Computed values

Formula & System & Method & Remark & Distance from the attacked B to the leaving N [Å] & Distance from the attacked B to the molecule's Br [Å] & Distance from the molecule's Br to the transferred H [Å] & Distance from the leaving N to the transferred H [Å] \\
\hline
a-BN with sp² hybridization & reaction B-N + HBr → B-Br + H-N of one molecule with one B-N bond, at one 1.48 Å B–N bond chosen for a low-energy product, with the attacked B bonded to 3 N and the leaving N bonded to 3 B at 102° and 143° to the bond, in the product & r2SCAN+rVV10 & the glass is a bond-switching model; other bonds change too; the molecule splits at another bond first & 3.38 & 1.94 & 3.65 & 1.01 \\